titanite-type CaGe2O5 (C2/c), Ir substituting for Ca, 1 in 4; HSE06; lattice parameter a: 6.439 Å; length of lattice vector b: 8.782 Å; unit cell dimension c: 6.953 Å; mean dopant-site bond length (CN = 7): 2.405 Å; relative variation of the volume per atom: -1.842 %